Computed values

monoclinic Sr3Ru(CN)4 (Cm) by r2SCAN+rVV10 → volume 17 Å³/atom
cubic thallium hafnium bromide (Fm-3m) by r2SCAN+rVV10 → volume 31 Å³/atom
tetragonal Rb2NaYSb2 (P-4m2) by r2SCAN+rVV10 → volume 38 Å³/atom
trigonal KYCu2P2 (P-3m1) by DFT (r2SCAN) → volume 20 Å³/atom